Simulation summary

niobium gallium carbide (R3m) was studied in r²SCAN, where its states at the Fermi level equals 0.41 per eV per atom.
Within r²SCAN, V4MoSn (P4/mmm) is found to have a states at the Fermi level of 0.61 per eV per atom.
La3Pd4Si2 (C2/m) was studied in r²SCAN, where its states at the Fermi level equals 0.76 per eV per atom.
Within r2SCAN+U, Ba3CuFe2O9 (C2/m) is found to have a states at the Fermi level of 0.33 per eV per atom.
TaNb2 (I4/mmm) was studied in r²SCAN, where its states at the Fermi level equals 1.31 per eV per atom.
ScRh2Ir (Cmmm) was studied in r²SCAN, where its states at the Fermi level equals 0.73 per eV per atom.
Within r²SCAN, Y2Cu (C2/m) is found to have a states at the Fermi level of 0.81 per eV per atom.
Within r²SCAN, ThRhSi3 (I4mm) is found to have a states at the Fermi level of 0.31 per eV per atom.
Sr3Ca12Zn (P4/mmm) was studied in r²SCAN, where its states at the Fermi level equals 1.20 per eV per atom.
Within r²SCAN, CuAu8Ge2 (C2/m) is found to have a states at the Fermi level of 0.31 per eV per atom.
Ti2Mo3Si4 (Pnma) was studied in r²SCAN, where its states at the Fermi level equals 0.59 per eV per atom.
Within r2SCAN+rVV10, La8PSe4S3 (R-3m) is found to have a states at the Fermi level of 0.48 per eV per atom.
Sc5Ru4Ge (P4/mmm) was studied in r²SCAN, where its states at the Fermi level equals 0.51 per eV per atom.
Within r²SCAN, Sr4PdGa3 (Pmm2) is found to have a states at the Fermi level of 0.61 per eV per atom.
BaIn3Bi (I4mm) was studied in r2SCAN+rVV10, where its states at the Fermi level equals 0.37 per eV per atom.
Within r²SCAN, Hf2InB2 (Cmmm) is found to have a states at the Fermi level of 0.29 per eV per atom.
Sc11Pt4Ga9 (Cmmm) was studied in r²SCAN, where its states at the Fermi level equals 0.43 per eV per atom.
YCu2GeSi (I4mm) was studied in r²SCAN, where its states at the Fermi level equals 0.23 per eV per atom.
Within r²SCAN, CsPt(PO4)2 (R-3) is found to have a states at the Fermi level of 0.28 per eV per atom.
Sc8Zn (I4/mmm) was studied in r²SCAN, where its states at the Fermi level equals 1.13 per eV per atom.
Mg3Cu7Si4 (C2/m) was studied in r²SCAN, where its states at the Fermi level equals 0.26 per eV per atom.
YRuIn4 (Pmma) was studied in r²SCAN, where its states at the Fermi level equals 0.31 per eV per atom.
InGa3Sn3 (R-3) was studied in r²SCAN, where its states at the Fermi level equals 0.42 per eV per atom.
Within r²SCAN, Ca5Ag2Bi (I4/mcm) is found to have a states at the Fermi level of 0.50 per eV per atom.
Ce2Ni21B6 (Fm-3m) was studied in r²SCAN, where its states at the Fermi level equals 0.75 per eV per atom.
Within r²SCAN, La2TiRh4As3 (P-4m2) is found to have a states at the Fermi level of 0.62 per eV per atom.
Ba5RhAu2 (Pbam) was studied in r²SCAN, where its states at the Fermi level equals 0.71 per eV per atom.
CaLaNi4Ge4 (P4/mmm) was studied in r²SCAN, where its states at the Fermi level equals 0.73 per eV per atom.
Within r2SCAN+U, tungsten pentoxide (Cmmm) is found to have a states at the Fermi level of 0.12 per eV per atom.
Within r²SCAN, Cu2ZrSb2O4Se2 (I4/mmm) is found to have a states at the Fermi level of 0.008 per eV per atom.
Zr4P3S (R-3m) was studied in r²SCAN, where its states at the Fermi level equals 0.42 per eV per atom.
Within r²SCAN, MoNi2Rh (Pmmn) is found to have a states at the Fermi level of 0.91 per eV per atom.